| Compound | System | Method | Remark | Result |
|---|---|---|---|---|
| amorphous ternary oxide containing gallium and zinc in a mole ratio of 5 to 1 | Ga atom (bonded to 5 O; to 4 O without the defect; 3.07 Å from the defect) at interstitial H (charge +1; as a hydroxyl; nearest metals Ga at 2.3 Å, Ga at 2.4 Å, Ga at 2.7 Å, Ga at 2.9 Å and Ga at 3.0 Å) | r2SCAN | such values missed their lab check; a learned potential made the glass | nuclear quadrupole coupling constant C_Q of ⁷¹Ga -25.1 MHz; electric-field-gradient (EFG) asymmetry η 0.62 |
| amorphous ternary oxide containing gallium and zinc in a mole ratio of 2 to 1 | Ga atom (bonded to 4 O; 3.91 Å from the defect) at an O vacancy holding one H (charge +1; as H on metal; the missing O was bonded to 2 Ga and 1 Zn; nearest metals Ga at 1.9 Å, Zn at 2.0 Å, Ga at 2.5 Å, Ga at 2.5 Å and Zn at 3.5 Å) | HSE06 on r2SCAN geometries | such values missed their lab check; a learned potential made the glass; includes a lasting rearrangement of the glass | nuclear quadrupole coupling constant C_Q of ⁷¹Ga -10.0 MHz |